Q: What does LDA give for Co5Si3 (space group Cmmm, no. 65) (remark: doubtful)?
A: The highest Gamma-point phonon wavenumber of the calculated cell is 484.9 1/cm.

Task: estimate the EAM (force field) result for Mo2W2PdPt7 (space group Pmm2, no. 25).
Answer: highest Gamma-point phonon wavenumber of the calculated cell 185.9 1/cm and mixing enthalpy with respect to Pmmn MoWPt4 and Pmmn MoWPd4 1.868 meV atom⁻¹

Q: What does SevenNet-0 (machine-learned potential) give for Cs2CuMnI3Cl3 (space group Fmm2, no. 42)?
A: The highest Gamma-point phonon wavenumber of the calculated cell is 278.7 1/cm.

Q: What does MACE-MPA-0 (machine-learned potential) give for Sn2Ge4Te3S3 (space group Pm, no. 6) (remark: doubtful: it relaxed to a cell whose proportions differ from the given one's by over 8%)?
A: The highest Gamma-point phonon wavenumber of the calculated cell is 229.9 1/cm and the mixing enthalpy with respect to P21/m SnGe2Te3 and P21/m SnGe2S3 is 22.64 meV atom⁻¹.

Task: estimate the SevenNet-l3i5+D3(BJ) (machine-learned potential) result for In2S5 (space group C2/m, no. 12).
Answer: highest Gamma-point phonon wavenumber of the calculated cell 369.7 1/cm

Task: estimate the PET-OMAD-S+D3(BJ) (machine-learned potential) result for AuBiTe3 (space group Cmc21).
Answer: highest Gamma-point phonon wavenumber of the calculated cell 166.9 1/cm

Task: estimate the PET-OMAD-S (machine-learned potential) result for KAlSeTe (space group I212121).
Answer: highest Gamma-point phonon wavenumber of the calculated cell 367.1 1/cm

Q: What does PET-OMAD-S (machine-learned potential) give for niobium tetratelluride (space group P4/mcc, no. 124)?
A: The highest Gamma-point phonon wavenumber of the calculated cell is 226.0 1/cm.